First-principles data

1. orthorhombic ordered WSi$_{0.5}$Ge$_{1.5}$ (Amm2, orthorhombic): r2SCAN meta-GGA electron-phonon coupling constant λ 0.101, electron mean free path at 300 K 29.71 nm
2. Pb3Sb2S4Te2 (R-3m): HSE06 hybrid DFT computed minimum direct band gap 0.604 eV, direction-averaged hole mass m$_{h}$ (harmonic mean) 0.141 m₀
3. rhombohedral ordered MgS$_{0.25}$Se$_{0.5}$Te$_{0.25}$ (R3m, rhombohedral): PET-OMat-S (machine-learned potential) formation energy -1.17 eV atom⁻¹
4. trigonal ordered FrZn$_{0.5}$Cd$_{0.5}$I$_{3}$ (P$\bar{3}$m1, trigonal): DFT (PBEsol) average volume per atom 40.3 Å3/atom
5. orthorhombic B4 Nb3 (Immm, orthorhombic), sheared by +1.5% between the [010] and [001] axes: r2SCAN+SOC D(E) averaged from about 0.2 eV below to about 0.2 eV above E$_{F}$ 0.285 states/eV per atom, E(ε) − E(0) 1.760 meV/atom, shear stress σ$_{s}$ 3.593 GPa
6. monoclinic Ca2 N3 V1 (C2/c, monoclinic): r2SCAN meta-GGA (remark: without LO-TO splitting) highest Γ-point phonon frequency 779 cm⁻¹
7. monoclinic Hf2 P6 Y3 Zr1 (C2/m, monoclinic): vdW-DF-cx (remark: doubtful: it includes the strain energy of another functional's geometry) formation energy -1.55 eV atom⁻¹
8. SrMgZnAl2 (Imm2): TPSS formation energy -0.18 eV atom⁻¹
9. rhombohedral F6 Ir1 Lu1 (R$\bar{3}$, rhombohedral): r2SCAN meta-GGA computed energy band gap 2.88 eV
10. rhombohedral Mo2 Ta3 (R$\bar{3}$m, rhombohedral): EAM (force field) average volume per atom 17.0 Å3/atom
11. monoclinic ordered Cu$_{2}$ZrSe$_{1.5}$S$_{1.5}$ (Cm, monoclinic), (001) in-plane biaxial strain of -3%: r2SCAN meta-GGA wavenumber of the lowest-lying optical phonon at the Brillouin zone centre (negative if imaginary) 26.66 cm⁻¹
12. orthorhombic C4 Cu1 Ga1 N2 P2 (Cmm2, orthorhombic): DFT (PBEsol) direction-averaged hole mass m$_{h}$ (harmonic mean) 1.833 m₀, max. Γ phonon freq. (computed cell) 2260 cm⁻¹
13. monoclinic Rb1 S4 Sb2 Tl1 (C2, monoclinic): SG4 direction-averaged hole mass m$_{h}$ (harmonic mean) 0.582 m₀
14. tetragonal Ga3 Pt1 Sr1 (I4mm, tetragonal), under 5 GPa pressure: r2SCAN meta-GGA (remark: doubtful: two programs disagree under PBEsol) crystal density 8.479 g/cm^3
15. AgSnF6 (P-1), +3% biaxial strain in the (001) plane: DFT (PBEsol) wavenumber of the lowest-lying optical phonon at the Brillouin zone centre (negative if imaginary) 57.20 cm⁻¹
16. trigonal O1 Sc6 (P$\bar{3}$1m, trigonal), -4.5% uniaxial deformation along [0001]: HSE06 hybrid DFT (remark: without LO-TO splitting) highest Γ-point phonon frequency 359 cm⁻¹